DFT results

RPA+rSE@PBEsol//r2SCAN+rVV10 gives acetylacetone (enol) adsorbed on fluorinated monoclinic HfO2(001), with 7.6 bridging F per nm² (molecularly adsorbed at 0.95 per nm²) (remark: not checked against measurements; one of several forms of this termination; the surface is metastable, as it has a lower form) an adsorption energy (negative if bound) of -1.56 eV.

HSE06-D3//r2SCAN+rVV10 predicts that benzotriazole adsorbed on dried amorphous SiO2, with strained, exposed Si and 1.4 free OH per nm² (molecularly adsorbed at 0.69 per nm²) (remark: the same calculation in r2SCAN+rVV10 missed its lab check; one small patch, and a learned potential made the glass; the surface is metastable, as it has a lower form) has an adsorption energy (negative if bound) of -1.75 eV.

RPA@PBEsol//r2SCAN+rVV10 predicts that CO adsorbed on Si(111), with one H on each top Si atom (coverage 0.87 per nm², intact) (remark: not checked against measurements) has an adsorption energy (negative if bound) of -0.04 eV.

r2SCAN+rVV10 gives AlMe2F adsorbed on hydroxylated α-Al2O3(0001), with 15.3 bridging OH per nm² (molecularly adsorbed at 0.73 per nm²) (remark: not checked against measurements; counts from the monomer, though the vapour can be largely dimers) an adsorption energy (negative if bound) of -2.06 eV.